Computed values

## TiCl2* + H* → TiCl* + HCl* on γ-TiAl(110) (Al termination)
harmonic transition-state theory on RPBE//rev-vdW-DF2 results
remark: may include the slab's own magnetism
log10 of the forward rate constant in s⁻¹ (200 °C, per site at unit coverages): -9.1
log10 of the forward rate constant in s⁻¹ (300 °C, per site at unit coverages): -5.0
log10 of the forward rate constant in s⁻¹ (400 °C, per site at unit coverages): -2.1

## Al(CH3)Cl(ads) → AlCl(ads) + CH3(ads) on Ru(0001)
harmonic transition-state theory on optB88-vdW//rev-vdW-DF2 results
remark: the same calculation in rev-vdW-DF2 missed its lab check on barriers; no saddle was found on the path
log10 of the forward rate constant in s⁻¹ (200 °C): 9.9
log10 of the forward rate constant in s⁻¹ (300 °C): 10.5
log10 of the forward rate constant in s⁻¹ (400 °C): 10.9
log10 of the backward rate constant in s⁻¹ (300 °C, per site at unit coverages): 9.1

## CH3N* dissociation to CH2N* + H* at the (111) surface of nickel
harmonic transition-state theory on r²SCAN+rVV10//rev-vdW-DF2 results
remark: the same calculation in rev-vdW-DF2 missed its lab check on barriers
log10 of the forward rate constant in s⁻¹ (200 °C): 6.1
log10 of the forward rate constant in s⁻¹ (300 °C): 7.3
log10 of the forward rate constant in s⁻¹ (400 °C): 8.1
log10 of the backward rate constant in s⁻¹ (300 °C, per site at unit coverages): 6.5

## reaction of adsorbed cyclo[CCH(O)CH2CH2CCHCH2CH] with adsorbed O to adsorbed cyclo[CCH(O)CH2CH2CCHCHCH] and OH on Rh(111)
harmonic transition-state theory on RPBE//rev-vdW-DF2 results
log10 of the forward rate constant in s⁻¹ (200 °C, per site at unit coverages): -0.9
log10 of the forward rate constant in s⁻¹ (300 °C, per site at unit coverages): 1.6
log10 of the forward rate constant in s⁻¹ (400 °C, per site at unit coverages): 3.4
log10 of the backward rate constant in s⁻¹ (300 °C, per site at unit coverages): -1.4

## AlCl2* dissociation to AlCl* + Cl* on the CoAl(110) surface exposing both Al and Co
harmonic transition-state theory on RPBE//rev-vdW-DF2 results
log10 of the forward rate constant in s⁻¹ (200 °C): 10.2
log10 of the forward rate constant in s⁻¹ (300 °C): 10.6
log10 of the forward rate constant in s⁻¹ (400 °C): 10.9
log10 of the backward rate constant in s⁻¹ (300 °C, per site at unit coverages): 8.9

## reaction CoCp(CO)2* + O* → Co(cyclo[CCHCHCHCH])(CO)2* + OH* on Co(0001)
harmonic transition-state theory on rev-vdW-DF2 results
remark: this method missed its lab check on barriers
log10 of the forward rate constant in s⁻¹ (200 °C, per site at unit coverages): 1.4
log10 of the forward rate constant in s⁻¹ (300 °C, per site at unit coverages): 3.4
log10 of the forward rate constant in s⁻¹ (400 °C, per site at unit coverages): 4.9
log10 of the backward rate constant in s⁻¹ (300 °C, per site at unit coverages): 4.2

## W(CH3)5(ads) → W(CH3)4(ads) + CH3(ads) on W(110)
harmonic transition-state theory on rev-vdW-DF2 results
remark: this method missed its lab check on barriers; no saddle, as the path falls straight to the products
log10 of the forward rate constant in s⁻¹ (200 °C): 12.4
log10 of the forward rate constant in s⁻¹ (300 °C): 12.5
log10 of the forward rate constant in s⁻¹ (400 °C): 12.6
log10 of the backward rate constant in s⁻¹ (300 °C, per site at unit coverages): 5.3

## the reaction CH3F* → CH3* + F* on Al/Ni-terminated NiAl(110)
harmonic transition-state theory on r²SCAN+rVV10//rev-vdW-DF2 results
remark: the same calculation in rev-vdW-DF2 missed its lab check on barriers
log10 of the forward rate constant in s⁻¹ (200 °C): 5.9
log10 of the forward rate constant in s⁻¹ (300 °C): 7.2
log10 of the forward rate constant in s⁻¹ (400 °C): 8.1
log10 of the backward rate constant in s⁻¹ (300 °C, per site at unit coverages): -3.4
log10 of the reaction probability per collision from the gas (300 °C): -5.0